{"compound": "the aqueous cleavage of the Si-N bond of Si(NH2)2(OH)-NHSiH3 (a cluster model of silicon nitride) by water", "system": "2 further explicit waters, in pure water, associative path", "method": "ωB97M-V/SMD//B3LYP-D4", "remark": "this method missed its lab check; in ωB97M-V/SMD it lies below a neighboring minimum, so is no barrier from that side", "TS3 free energy referenced to the free reactants (H transfer, 25 °C) [kJ mol⁻¹]": 32.9}
{"compound": "O-O-bond-conserving cleavage of the Si-N bond of Si(NHSiH3)3-NH2 by anionic HO2⁻ in water (cluster model of silicon nitride)", "system": "3 additional explicit water molecules, 1 M etchant, associative mechanism", "method": "ωB97M-V/SMD//B3LYP-D4", "remark": "this method missed its lab check; in ωB97M-V/SMD it lies below a neighboring minimum, so is no barrier from that side", "free energy of the third transition state (Si-N bond breaking) with respect to the isolated reactants at 25 °C [kJ mol⁻¹]": 8.0}
{"compound": "the aqueous cleavage of the Si-Si bond of SiH(SiH3)F-SiH3 (a cluster model of silicon) by water (helped by H3PO4)", "system": "3 further explicit waters, etchant at 1 mol/L, associative path", "method": "PBE0-D3(BJ)/SMD//B3LYP-D4", "remark": "this method missed its lab check; in ωB97M-V/SMD it lies below a neighboring minimum, so is no barrier from that side", "Gibbs energy ΔG of transition state 3 (involving 3 hydrogen transfers) at 25 °C referenced to the reactants at infinite separation [kJ mol⁻¹]": 93.9}
{"compound": "H3PO4-induced splitting of Ga(OH)2(H2O)-AsH2 (GaAs model cluster) at its Ga–As bond under aqueous conditions", "system": "4 additional explicit waters, etchant concentration 1 mol/L, via initial coordination of the entering group to the metal", "method": "PBE0-D3(BJ)/SMD//B3LYP-D4", "remark": "this method missed its lab check; includes the metal's uptake of water; the metal may hold too few waters", "free energy of the third transition state (Ga-As bond breaking) with respect to the isolated reactants at 25 °C [kJ mol⁻¹]": 7.0}